Calculated properties

## HfSnS4 (P-3m1), +0.8% [11-20] uniaxial strain
r²SCAN+D3(BJ) results
remark: doubtful
hole effective mass (harmonic mean over directions): 0.923 mₑ

## W3Ag (P2/m), -1% [010] uniaxial strain
EAM (force field) results
strain energy: 1.613 meV/atom
axial stress under uniaxial loading (tensile positive): -3.059 GPa

## Hf2S3Se (P3m1)
DFT-LDA results
hole effective mass (harmonic mean over directions): 0.281 mₑ

## FeCoPt2B2 (Fmm2)
DFT (PBEsol) results
ρ: 13.72 g/cm^3
average nearest-neighbour interatomic distance: 2.241 Å
a-axis length: 4.786 Å
unit-cell parameter b: 7.354 Å
c: 7.241 Å
⟨d⟩ from the Pt site to its 15 NNs: 2.638 Å

## LaPt3Ga2 (P6/mmm), +3% equibiaxial strain in (0001)
r2SCAN meta-GGA results
a-axis length: 5.805 Å
c: 3.909 Å
ρ: 12.57 g/cm^3
average nearest-neighbour interatomic distance: 2.704 Å
shortest Pt nearest-neighbour distance: 2.574 Å
longest center-to-vertex distance in the Pt coordination polyhedron: 2.902 Å

## Pb5C3Ge2 (P3m1)
SCAN results
mean atomic volume: 23.8 A^3/atom

## WMoO6 (Cmm2), -1% [100] uniaxial strain
MACE-MPA-0 (machine-learned potential) results
strain energy: 0.582 meV/atom
axial stress under uniaxial loading (tensile positive): -1.329 GPa

## GeSi3 (Cm), +2% uniaxial strain along [001]
RPBE results
calculated Eg^dir: 0.476 eV

## Cd5HgS6 (Cm), +0.5% equibiaxial strain in (001)
DFT (PBEsol) results
mean atomic volume: 25.1 A^3/atom

## MoOS (F-43m), +3.6% shear strain between [001] and [110]
PBE0@PBE results
total magnetic moment per atom: 0.67 μB/atom

## HgSnAsBi (R3m), under an applied pressure of 4 GPa
DFT (PBE) results
mean atomic volume: 32.3 A^3/atom

## In2AlP2Sb (P3m1), with the lattice vectors of In2AlAs2Sb
DFT (PBEsol) results
calculated E_gap: 0.00 eV

## SiGe (R-3m), -0.5% biaxial strain in the (11-20) plane
DFT-LDA results
mean atomic volume: 20.4 A^3/atom

## BaSeS (Cc)
PBE+D3(BJ) results
E_f: -1.50 eV atom⁻¹

## Li2CoMn3O8 (R-3m)
DFT-LDA results
remark: doubtful
DOS near EF (about ±0.4 eV): 0.308 states/eV per atom
DOS spin polarization near EF: -86.87 %

## Cr6CoCu (P-6m2), with the lattice vectors of V6CoCu
WC results
total magnetic moment per atom: 0.28 μB/atom